Computed values

- amorphous InGaZnO4, O atom (bonded to 1 In, 1 Ga and 2 Zn; 2.86 Å from the defect) at an O vacancy (charge 0; the missing O was bonded to 1 In and 2 Ga; nearest metals Ga at 1.9 Å, In at 2.2 Å, Ga at 3.0 Å, In at 3.0 Å and Zn at 3.5 Å): r²SCAN (remark: such values missed their lab check; a learned potential made the glass; includes a lasting rearrangement of the glass) ¹⁷O C_Q -3.38 MHz, quadrupolar asymmetry parameter η_Q 0.16